[WC] gallium antimonide, 1.5 GPa (remark: doubtful: the gap is so narrow that the bands may be crossed or inverted): theoretical E_g (direct) = 0.071 eV [measured: GaSb (sphalerite, F-43m) at ambient pressure: band gap 0.72 eV (at Γ)]
[evGW@r2SCAN] BeCdHgZnS4 (space group Pm): theoretical band gap = 2.76 eV
[HSE] Ag2ZnSnS4 (space group I-4), at 4 GPa (remark: without LO-TO splitting): highest phonon wavenumber at q = 0 (without LO–TO splitting) = 371 cm-1
[PBEsol+DMFT] VGa3 (space group I4/mmm): highest long-lived on-site d-electron moment in the paramagnetic (PM) phase = 0.245 μB, largest unscreened (instantaneous) d-shell local moment = 1.894 μB, quasiparticle mass enhancement factor m*/m_b = 1.312
[GGA-PBEsol] MgAuIn (space group F-43m): average volume per atom = 22.1 Å³/atom
[optB86b-vdW] zinc monoarsenide (space group P-1): average DOS within approximately ±0.2 eV of the Fermi level = 0.073 states/eV per atom
[MACE-MPA-0 (machine-learned potential)] BaSrIn4O8 (space group P-31m): ΔE_f = -1.95 eV/atom
[GGA-PBEsol] LiZnBiF6 (space group P3): theoretical E_g (direct) = 5.028 eV
[GGA-PBEsol] Mg3Mn2HgTe6 (space group P3m1) (remark: not the ground state; without LO-TO splitting): highest phonon wavenumber at q = 0 (without LO–TO splitting) = 273 cm-1
[GGA-PBEsol] Ta3V (space group P2/m): average DOS within approximately ±0.2 eV of the Fermi level = 1.479 states/eV per atom, Fermi velocity averaged over the Fermi surface = 3.676 10⁵ m/s, intraband plasma frequency ω_p (isotropic average) = 7.414 eV, direction-averaged resistivity scaling figure of merit (ρ_0λ) = 4.608 10⁻¹⁶ Ω m²
[DFT-LDA] Pb2ZnO2BrCl (space group Cm): compression modulus = 45 GPa
[MS2] BaPdTe (space group F-43m) (remark: doubtful: it includes the strain energy of another functional's geometry): ΔE_f = -0.97 eV/atom